{"formula": "Li₃CuTe₂", "sg": "Ibam, orthorhombic", "xc": "DFT-HSE06", "computed band gap [eV]": 2.61}